Calculated properties

Within DFT-r2SCAN, monoclinic Ca$_2$Sn$_3$O$_8$ (space group C2/m, No. 12) is found to have a density of 5.20 g/cm³, an energy above competing phases of 17 meV/atom and a cohesive energy of 5.16 eV/atom.
Within DFT-r2SCAN, orthorhombic PbMg$_2$O$_4$ (space group Pbam, No. 55) is found to have a density of 6.63 g/cm³, an energy above competing phases of 126 meV/atom and a cohesive energy of 4.52 eV/atom.
Within optB86b-vdW, monoclinic K$_2$CN$_2$ (potassium cyanamide) (space group C2/m, No. 12) is found to have a density of 2.22 g/cm³ and an energy above competing phases of -149 meV/atom.
YSc(BO3)2 (space group R-3) was studied in DFT-r2SCAN, where its density equals 3.83 g/cm³, its energy above competing phases equals 11 meV/atom and its cohesive energy equals 7.07 eV/atom.
ZrIr (space group Cmcm) was studied in DFT-r2SCAN, where its density equals 12.86 g/cm³, its energy above competing phases equals -124 meV/atom, its cohesive energy equals 7.38 eV/atom and its states at Fermi level equals 0.33 per eV per atom.
monoclinic Sr$_2$Mn(OH)$_6$ (space group P2$_1$/c, No. 14) was studied in r2SCAN+U, where its density equals 3.72 g/cm³ and its energy above competing phases equals -15 meV/atom.
Within DFT-r2SCAN, Ba3ZrF10 (space group Cmcm) is found to have a density of 5.17 g/cm³, an energy above competing phases of 3 meV/atom and a cohesive energy of 5.68 eV/atom.
cubic Cr$_4$GeSe$_8$ (space group F$\bar{4}$3m, No. 216) was studied in DFT-r2SCAN, where its density equals 5.25 g/cm³, its energy above competing phases equals 14 meV/atom, its cohesive energy equals 3.63 eV/atom and its states at Fermi level equals 0.30 per eV per atom.
Within DFT-r2SCAN, hexagonal MgTaB$_4$ (space group P6/mmm, No. 191) is found to have a density of 7.35 g/cm³, an energy above competing phases of 36 meV/atom, a cohesive energy of 6.25 eV/atom and a states at Fermi level of 0.28 per eV per atom.
orthorhombic Pb$_7$Zr$_3$O$_{20}$ (space group Cmmm, No. 65) was studied in DFT-r2SCAN, where its density equals 8.23 g/cm³, its energy above competing phases equals 41 meV/atom and its cohesive energy equals 4.84 eV/atom.
ferroelectric barium aluminate was studied in r2SCAN+rVV10, where its density equals 4.12 g/cm³, its energy above competing phases equals -16 meV/atom and its cohesive energy equals 6.38 eV/atom.
monoclinic Mg$_3$Se$_2$S (space group Cc, No. 9) was studied in DFT-r2SCAN, where its density equals 2.92 g/cm³, its energy above competing phases equals 17 meV/atom and its cohesive energy equals 3.71 eV/atom.
monoclinic MgAg$_3$Sn (space group P2$_1$/m, No. 11) was studied in DFT-r2SCAN, where its density equals 8.23 g/cm³, its energy above competing phases equals 25 meV/atom, its cohesive energy equals 2.79 eV/atom and its states at Fermi level equals 0.27 per eV per atom.
cubic GdIn$_3$ (space group Pm$\bar{3}$m, No. 221) was studied in DFT-r2SCAN, where its density equals 8.38 g/cm³, its energy above competing phases equals -108 meV/atom and its cohesive energy equals 3.33 eV/atom.
monoclinic Ba$_2$N$_2$Br (space group C2/c, No. 15) was studied in DFT-r2SCAN, where its density equals 5.08 g/cm³, its energy above competing phases equals -54 meV/atom, its cohesive energy equals 4.32 eV/atom and its states at Fermi level equals 0.35 per eV per atom.
Within r2SCAN+rVV10, cubic MoCr$_2$ (space group Fd$\bar{3}$m, No. 227) is found to have a density of 8.62 g/cm³, an energy above competing phases of 292 meV/atom, a cohesive energy of 4.21 eV/atom and a states at Fermi level of 1.37 per eV per atom.